First-principles data

[HSE] AgAu3 (#139), (100) surface, d_slab = 4.1 Å (remark: doubtful): E_vac − EF = 4.86 eV
[GGA-PBEsol] CrNb5 (#65), (010) surface, d_slab = 6.7 Å: surface formation energy = 2.36 J m⁻²